formula & case & functional & remark & result \\
\hline
Σ5 (670)/(9-20)[001] asymmetric tilt grain boundary in fcc Rh & - & LAK + Landauer transport & the same calculation in r2SCAN missed its lab check & specific resistance (resistance × area) 0.430 fΩ m²; 1 − T̄ for electrons incident from the (670) grain (T̄ = mean transmission probability) 50.0 %; 1 − T̄ for electrons incident from the (92̄0) grain (T̄ = mean transmission probability) 50.9 %; G/A (Landauer) 1.175 ×10¹⁵ S/m² \\
the CsCl-type IrAl(110) / 15.8 O atoms per nm² / CsCl-type IrAl(110) junction & listed from the bottom up, close-packed rows parallel & PBEsol + spin-orbit coupling + Landauer transport & the same calculation in r2SCAN missed its lab check on sharp joins of pure metals; an idealized interface; a lower structure may exist & specific resistance (resistance × area) 106 fΩ m²; average reflection probability R 97.0 %; G/A (Landauer) 0.009162 ×10¹⁵ S/m² \\
Si-terminated fluorite CoSi2(111) / 7 atomic planes of N-terminated rock-salt TaN(111) / Si-terminated fluorite CoSi2(111) junction & layers given from bottom to top, coincidence supercell of 9:13:9 surface cells, strain ≤ 0.4%, close-packed directions rotated by 14° then 14° from one crystal to the next, both leads in the same orientation & PBEsol + Landauer transport & the same calculation in r2SCAN missed its lab check on sharp joins of pure metals; an idealized interface; a form of nearly equal energy has another resistance; a layer is distorted or partly rebuilt; this functional has a lower form; tunneling, so only an order of magnitude & specific resistance (resistance × area) 141 fΩ m²; average reflection probability R 99.2 %; G/A (Landauer) 0.007027 ×10¹⁵ S/m² \\